compound, space group, system, method, remark, result
Na₃HgF₆, R3, "neutral Na monovacancy (site 1 of 3), 30-atom cell", r²SCAN, -, mean radial displacement of the defect's first coordination shell (positive outward) 0.168 Å; max. displacement of host atoms 0.271 Å
PdV₂Te₆, C2/m, -, HSE06+D3(BJ), -, magnetic moment 0.43 μB/atom
Fe2Ni5, R-3m, "(11-20) surface, 6.1 Å film", GGA-PBEsol, -, surface energy 2.68 J/m^2
stannite-type Cu₂ZnSnSe₄, -, "vanadium replacing Cu, 1 in 8", r²SCAN, "doubtful: the moment doesn't fit the electron count, so bands are partly filled on this k-mesh", total magnetic moment per cell 2.893 μ_B; maximum local spin moment 2.345 μ_B
Sr₂GaSiN, P2₁/m, -, SOGGA11, -, mean atomic volume 24.5 A^3/atom
Ti₂NbRuAl₄, Pmmm, "Ta replacing Nb, 1 in 4", r²SCAN, -, average DOS within approximately ±0.4 eV of the Fermi level 0.605 states/eV per atom
Ba₄Sr₄Ca₅, I4/m, "(101) facet, 5.5 Å film", HSE, -, workfunction 2.36 eV
Mn₂Co₃Pt₄Ni₃, P2/m, "Ga replacing Pt (site 3 of 3), 1 in 16", r²SCAN, -, average DOS within approximately ±0.4 eV of the Fermi level 0.818 states/eV per atom; spin polarization P close to the Fermi level -48.99 %; total magnetic moment per cell 65.97 μ_B; maximum local spin moment 3.695 μ_B
Ba₂AuCuAs₂, P6̄m2, "Ni replacing Cu, 1 in 4", r²SCAN, -, "unit-cell parameter a 4.440 Å; c lattice constant 9.256 Å; doped-site bond distance d_avg, averaged over the 3 nearest neighbours 2.521 Å; volume change per atom -0.591 %"
AuAg₄Sn, P1̄, -, GGA-PBEsol, -, unit-cell parameter a 4.210 Å; length of lattice vector b 5.081 Å; c lattice constant 5.781 Å; density ρ 11.71 g/cc; average nearest-neighbor distance 2.858 Å; mean bond length at the Sn site for 12-fold coordination 2.934 Å
Nb₅Al, Cmmm, -, r²SCAN, -, average DOS within approximately ±0.2 eV of the Fermi level 0.854 states/eV per atom
MgGa₅, C2/m, "(110) facet, 7.3 Å film", r²SCAN, -, workfunction 3.97 eV
TaIr₂Cu, I4/mmm, "Pd replacing Ir, 1 in 16", r2SCAN+D3(BJ)-ATM, -, average DOS within approximately ±0.4 eV of the Fermi level 0.485 states/eV per atom
CaLaPd₂As₂, P3̄m1, "neutral As monovacancy, 24-atom cell", HSE, doubtful, average DOS within approximately ±0.4 eV of the Fermi level 0.240 states/eV per atom
MoNi₅, P6̄2m, -, PET-OMat-S (machine-learned potential), without LO-TO splitting, top zone-centre optical mode 287 cm⁻¹
beta-MoGe₂, I4/mmm, "(100) facet, 4.9 Å film", r²SCAN, -, average nearest-neighbor distance 2.520 Å; distance between the top and bottom atomic planes of the slab 3.526 Å; min. internuclear distance 2.307 Å
Ag₂Cu₂In, R3̄m, -, DFT-LDA, -, average DOS within approximately ±0.2 eV of the Fermi level 0.280 states/eV per atom
V₃C, Pnma, "(100) facet, 8.2 Å film", SOGGA, -, average DOS within approximately ±0.2 eV of the Fermi level 0.940 states/eV per atom
CaV₂O₆, C2/m, -, HSE, -, calculated largest energy gap near the Fermi level 4.431 eV; calculated energy of the lowest unoccupied state relative to the highest occupied state 4.431 eV
MgZrIrAl, F4̄3m, -, vdW-DF-cx, -, calculated smallest valence-to-conduction band gap at the same k-point 1.450 eV
HgTl₂SnI₄, C2/m, "neutral He at an interstitial site, 24-atom cell, from the pure elements", HSE, doubtful: it includes the strain energy of another functional's geometry, energy of formation 0.41 eV
Sr₂ZnTe₂F₂, P4̄m2, "O replacing F (site 2 of 2), 1 in 8", HSE, -, calculated largest energy gap near the Fermi level 2.393 eV; calculated energy of the lowest unoccupied state relative to the highest occupied state 0.000 eV; total magnetic moment per cell 1 μ_B; maximum local spin moment 0.105 μ_B
Zr₂ZnIn, I4/mmm, "(100) facet, 4.3 Å film", r²SCAN, -, workfunction 3.70 eV
VNCl₄, P1̄, "C replacing N, 1 in 6", r2SCAN+D3(BJ), -, "unit-cell parameter a 5.911 Å; length of lattice vector b 7.037 Å; c lattice constant 7.647 Å; doped-site bond distance d_avg, averaged over the 2 nearest neighbours 1.676 Å; volume change per atom 0.208 %"